First-principles data

At the r2SCAN+rVV10 level, rhombohedral Ni<sub>2</sub>Sr<sub>2</sub>Ge (R-3m, no. 166) shows an exfoliation energy of 50.0 meV Å⁻², an E<sub>exfoliation</sub> of 145 meV/atom, an interlayer binding energy for an energetically more favourable stacking of 57.8 meV Å⁻², a monolayer DOS at E<sub>F</sub> of 0.72 per eV per atom and a monolayer WF of 3.24 eV. At the r2SCAN+rVV10 with HSE06 band edges level, S substituting for As (S<sub>As</sub>) in monoclinic Ba<sub>3</sub>Si<sub>2</sub>As<sub>4</sub> (C2/c, no. 15) (Wyckoff site 8f, x = 0.24, y = 0.43, z = 0.25) shows a (+/0) thermodynamic transition level above the valence band edge of 1.31 eV and a donor ionization energy (+/0) of 0.02 eV. At the r2SCAN with HSE06 band edges level, the S vacancy (V<sub>S</sub>) in hexagonal scandium oxysulfide (P6<sub>3</sub>/mmc, no. 194) (in the growth limit that most favours this defect) (remark: further charges may be stable) shows a ΔE<sub>f</sub>(q = +2) with the Fermi energy at the VBM of -2.59 eV, a ΔE<sub>f</sub>(q = +1) with the Fermi energy at the VBM of -0.92 eV and a ΔE<sub>f</sub>(q = 0) with the Fermi energy at the VBM of 1.33 eV. At the r2SCAN with HSE06 band edges level, interstitial Cu in cubic BaF2 (Fm-3m) shows a (2+/+) thermodynamic transition level above the valence band edge of 3.04 eV, a (2+/+) thermodynamic transition level below the conduction band edge of 5.73 eV, a (+/0) thermodynamic transition level above the valence band edge of 6.10 eV, a donor ionization energy (+/0) of 2.67 eV, an acceptor ionization energy (0/-) of 6.53 eV and a (0/-) thermodynamic transition level below the conduction band edge of 2.24 eV.